We ran r2SCAN on Ni3MnSc2 (No. 194) and found that its net spin moment is 0.6 μB per atom.

We ran PET-MAD-S 1.6 (machine-learned potential) on Ga2RuCa (No. 166) and found that its Hill shear modulus is 32.01 GPa, its Young's modulus (Voigt–Reuss–Hill average) is 83.78 GPa, its elastic stiffness coefficient c11 is 171.3 GPa, its elastic stiffness coefficient c12 is 80.12 GPa, its elastic stiffness coefficient c13 is 29.98 GPa and its elastic stiffness coefficient c33 is 89.44 GPa.

We ran SG4 on InBaP (No. 62) and found that its average DOS within approximately ±0.4 eV of the Fermi level is 0.227 states/eV per atom.

When the (001) facet of CuCo6Ti5 (No. 71) (18.1 Å film) is calculated with BEEF-vdW, the average DOS within approximately ±0.2 eV of the Fermi level is 0.836 states/eV per atom.

When Cu2PtFe (No. 99) is calculated with MACE-MPA-0 (machine-learned potential), the Hill shear modulus is 68.26 GPa, the Young's modulus (Voigt–Reuss–Hill average) is 179.8 GPa, the elastic stiffness coefficient c11 is 266.1 GPa, the elastic stiffness coefficient c12 is 86.79 GPa, the elastic stiffness coefficient c13 is 138.5 GPa and the elastic stiffness coefficient c33 is 212.9 GPa.

We ran r2SCAN+rVV10 on Re substituting for Mg in antifluorite Mg2Ge (Fm-3m) (1 in 16) (remark: doubtful: the moment doesn't fit the electron count, so bands are partly filled on this k-mesh) and found that its M_tot per cell is 2.007 Bohr magnetons and its maximum site-projected spin moment is 1.328 Bohr magnetons.

When CaBa3Te2Se2 (No. 65) is calculated with r2SCAN, the mh* (harmonic average over directions) is 0.431 m_e and the excess enthalpy over a mechanical mixture of Cmmm Ba3CaSe4 and Cmmm Ba3CaTe4 is 52.89 meV atom⁻¹.

When the (101) facet of Ga4Ti2La (No. 139) (12.7 Å film) is calculated with PET-OMAD-S (machine-learned potential), the surface energy σ is 1.1 J/m².

We ran AM05 on a neutral O vacancy defect in a sheet of Y2OBr2 (20-atom cell) (remark: doubtful) and found that its E_vac − EF is 4.1 eV.

We ran MACE-MPA-0 (machine-learned potential) on Cu3Ir2 (No. 166) and found that its volume is 13 Å³ per atom.

We ran r2SCAN on Zr2PtSi2 (Immm) and found that its a-axis length is 3.798 angstrom, its lattice parameter b is 5.389 angstrom and its lattice constant c is 8.265 angstrom.

When a neutral W vacancy defect in WTa2Si2 (No. 127) (30-atom cell, from the pure elements) is calculated with MS1 (remark: doubtful: it includes the strain energy of another functional's geometry), the E_form is 1.8 eV.